AgAu$_7$Ga$_2$Sn$_2$ in I4/mmm was studied in r2SCAN, where its density of states at the Fermi level equals 0.31 per eV per atom.
Ni3Pd2Ga8 in Cmmm was studied in r2SCAN, where its density of states at the Fermi level equals 0.35 per eV per atom.
Sr2Ag3GaGe4 in P-4m2 was studied in r2SCAN, where its density of states at the Fermi level equals 0.30 per eV per atom.
Within r2SCAN, SrRhAl$_9$ in P6$_3$/mmc is found to have a density of states at the Fermi level of 0.36 per eV per atom.
La2Ir2Sn in C2/c was studied in r2SCAN, where its density of states at the Fermi level equals 0.56 per eV per atom.
Within r2SCAN, Pd$_8$Cu$_2$Si in C2/m is found to have a density of states at the Fermi level of 0.50 per eV per atom.
YRh$_2$Al$_{10}$ in Cmcm was studied in r2SCAN, where its density of states at the Fermi level equals 0.29 per eV per atom.
Mg$_2$Al in C2/m was studied in r2SCAN, where its density of states at the Fermi level equals 0.39 per eV per atom.